The (110) surface plane of BaTaO3 (Pm-3m) was studied in r²SCAN+rVV10, where its surface energy γ equals 1.66 J m-2. Within r²SCAN, the (010) surface plane of Sr16Sn7TeO32 (P2/m) is found to have a surface energy γ of 0.86 J m-2. Within r²SCAN, the (001) surface of ScVCo2Bi2 (I-42d) (no spin) (remark: may be polar) is found to have a surface energy γ of 1.60 J m-2. Within r²SCAN, the (10-2) surface of Hg8Cd7PtO16 (P21/c) is found to have a surface energy γ of 0.54 J m-2. The (210) surface plane of type-I clathrate Ba4Pt3Si20 was studied in r²SCAN, where its surface energy γ equals 0.99 J m-2. The (301) surface of Zr2TiSi2 (P4/mbm) was studied in r²SCAN, where its surface energy γ equals 2.13 J m-2. Within r²SCAN+rVV10, the (0001) surface plane of NaSc2Te4 (R-3m) is found to have a surface energy γ of 0.18 J m-2. Within r²SCAN+rVV10, the (100) surface plane of HfSn2O4 (P4_2/mbc) is found to have a surface energy γ of 0.49 J m-2. The (001) surface of K2Sr14Ge3Te9 (P1) was studied in r²SCAN+rVV10 (remark: may be polar), where its surface energy γ equals 0.61 J m-2. The (20-21) surface of Ba8Au9Bi9 (P63mc) was studied in r²SCAN, where its surface energy γ equals 0.54 J m-2. Within r²SCAN, the (02-21) surface plane of ThNiCu2 (R-3m) (no spin) is found to have a surface energy γ of 1.43 J m-2. Within r²SCAN, the (10-11) surface of Pd3Al4Ge (R3m) is found to have a surface energy γ of 1.37 J m-2. Within r²SCAN, the (100) surface plane of SrNd2Ga2O7 (Cmcm) is found to have a surface energy γ of 1.10 J m-2. The (010) surface plane of La2YScO6 (P2_1/c) was studied in r²SCAN, where its surface energy γ equals 1.25 J m-2. The (101) surface plane of Cd3SiO5 (P4/nmm) (another cut) was studied in r²SCAN (remark: may be polar), where its surface energy γ equals 1.51 J m-2. The (0001) surface plane of HfTi2Sn3B2O9N2 (P312) was studied in r²SCAN, where its surface energy γ equals 0.03 J m-2. Within r²SCAN, the (311) surface plane of Zr2WRu5B2 (P4/mbm) is found to have a surface energy γ of 2.92 J m-2. Within r²SCAN, the (120) surface plane of La2CuAlO6 (P2_1/c) is found to have a surface energy γ of 1.47 J m-2. The (010) surface plane of LaYO3 (Cm) was studied in r²SCAN, where its surface energy γ equals 1.19 J m-2. Within r²SCAN, the (10-10) surface plane of TiWN2 (P-6m2) is found to have a surface energy γ of 2.73 J m-2. The (31-2) surface plane of Co2SiP (C2/m) (no spin) was studied in r²SCAN (remark: perhaps lowered by a distortion), where its surface energy γ equals 1.68 J m-2. The (110) surface of Ca11Al14O32 (C2) was studied in r²SCAN, where its surface energy γ equals 1.34 J m-2. The (310) surface plane of Al7As5Se3 (Pmc2_1) was studied in r²SCAN+rVV10 (remark: perhaps lowered by a distortion), where its surface energy γ equals 0.78 J m-2. The (10-14) surface plane of Al2V4O9 (P-3c1) was studied in r²SCAN, where its surface energy γ equals 1.68 J m-2. The (102) surface of ThNH (P4/nmm) was studied in r²SCAN, where its surface energy γ equals 0.94 J m-2. Within r²SCAN, the (211) surface plane of Ni5Zn6Ga2 (I-43m) (no spin) is found to have a surface energy γ of 1.57 J m-2. The (001) surface plane of W26C27 (Amm2) was studied in r²SCAN, where its surface energy γ equals 3.49 J m-2. Within r²SCAN, the (103) surface of FeRh2Zn (P4/mmm) is found to have a surface energy γ of 2.22 J m-2. The (0001) surface plane of ScMg2Rh3 (P-3m1) was studied in r²SCAN, where its surface energy γ equals 2.01 J m-2. The (011) surface plane of Sc7Pd39Sn8SiB (Imm2) was studied in r²SCAN, where its surface energy γ equals 1.38 J m-2. Within r²SCAN, the (010) surface plane of InAl2N3 (Cmc2_1) is found to have a surface energy γ of 2.02 J m-2. The (01-12) surface plane of Ba2NdSbO6 (R-3) was studied in r²SCAN, where its surface energy γ equals 1.05 J m-2.